{"formula": "rhombohedral AsAuI6K2", "sg": "R3, rhombohedral", "case": "197Au Mössbauer parameters", "xc": "r2SCAN+rVV10", "quadrupolar splitting for Au [mm/s]": 4.75, "gold electric field gradient (Vzz) [×10²¹ V/m²]": 44.8, "Au-site field-gradient asymmetry parameter": 0.00}
{"formula": "Mg8IrCu2", "sg": "C2/m", "xc": "DFT-r2SCAN", "iridium electric field gradient (Vzz) [×10²¹ V/m²]": -5.37, "Ir-site field-gradient asymmetry parameter": 0.50, "magnitude of the Ir quadrupole coupling constant [MHz]": 106, "highest NQR transition frequency for Ir [MHz]": 55.2}
{"formula": "orthorhombic STeY", "sg": "Immm, orthorhombic", "xc": "r2SCAN+rVV10", "light transmittance τv of a 10 nm layer [%]": 67}
{"formula": "monoclinic AuO8P2U", "sg": "C2/m, monoclinic", "xc": "r2SCAN+U", "gold electric field gradient (Vzz) [×10²¹ V/m²]": -32.9, "Au-site field-gradient asymmetry parameter": 0.23, "magnitude of the Au quadrupole coupling constant [MHz]": 435, "highest NQR transition frequency for Au [MHz]": 220}
{"formula": "hexagonal As4Co6Mn", "sg": "P-6m2, hexagonal", "xc": "r2SCAN with spin–orbit coupling", "Mn orbital moment for magnetization along the c axis [Bohr magnetons]": 0.012, "orbital magnetic moment of manganese with spins along the a axis [Bohr magnetons]": 0.016}
{"formula": "amorphous Al–N (50 at.% Al and 50 at.% N)", "case": "Ir on the Al site (IrAl)", "xc": "DFT-HSE06", "remark": "this method missed its lab check in oxides; a learned potential made the glass; only 3 of 6 sites gave a value", "trap level σ over sites (vertical transition +1 → +2, energies from Ev) [eV]": 0.25}
{"formula": "NiPdPtZn", "sg": "I-4m2", "xc": "r2SCAN with spin–orbit coupling", "Pd orbital moment for magnetization along the c axis [Bohr magnetons]": -0.005, "Pt orbital moment for magnetization along the c axis [Bohr magnetons]": 0.092, "orbital magnetic moment of nickel with spins along the a axis [Bohr magnetons]": 0.046, "orbital magnetic moment of palladium with spins along the a axis [Bohr magnetons]": 0.009}
{"formula": "orthorhombic PbSe3", "sg": "Pnma, orthorhombic", "xc": "r2SCAN+rVV10", "lead electric field gradient (Vzz) [×10²¹ V/m²]": 5.40}